Calculated properties

Formula & Symmetry & Method & Mean atomic volume [A^3/atom] \\
\hline
RaBaZr₂O₆ & #123 & DFT (r2SCAN) & 15.1 \\